| compound | symmetry | method | remark | ΔE relative to P63/m [meV per atom] |
|---|---|---|---|---|
| gamma-Ge3N4 | Fd-3m | r²SCAN | doubtful: it includes the strain energy of another functional's geometry | 99.92 |
| spinel Si3N4 | - | PW91 | - | 102.2 |